DFT results

compound	space group	theory	remark	mean electron mass [m_e]
SnHgAg2S2Te2	C2	r2SCAN+D3(BJ)	doubtful: the gap is so narrow that the bands may be inverted	0.06
HfAgBaNaSe4	I-4	TM	-	0.61
Zn3Mg2STe4	R3m	HSE	-	0.22
NaHSe	P2_1/m	r²SCAN	-	0.30
Sn3SeS5	R3	r2SCAN+D3(BJ)	-	0.42
AlGaS2Se	Cm	LDA	-	0.21
PbMg2GeAs4	I-4	GGA-PBEsol	doubtful: the gap is so narrow that the bands may be inverted	0.03
AlPS4	I-4	TASK	-	0.88
K2CdGeO4	I-4	BLYP+U	doubtful: it relaxed to a cell whose proportions differ from the given one's by over 8%	0.42
B4AsP3	P-43m	GGA-PBEsol	-	0.36
Cd4MgHgSe5Te	Cm	r²SCAN	-	0.09
VKCl6	F-43m	GGA-PBEsol	doubtful	1.53
CaSrNCl	R3m	GGA-PBEsol	-	0.55
Zn4Hg4Se3S5	P1	LDA	-	0.04
SrSiTeO6	P-6c2	r²SCAN	-	0.55
MgBa4Se5	R-3m	mBEEF	-	0.48
Zn2HgS3	P6_3mc	LDA	-	0.10
In2HfO5	Cmcm	r2SCAN+D3(BJ)-ATM	-	0.34
GaKGeSeS3	P1	HISS	-	0.46
Zn3Sn2Te5	I-4m2	r2SCAN+D3(BJ)	-	0.40
SnRbH	P2_1/m	PBEsol+SOC	-	0.14
MnHfCl6	R-3	HSE	-	1.07
ScRbC2S4O2	P-1	r²SCAN	doubtful	1.10
Sr4Sb3AsH4	Cm	HSE	-	0.40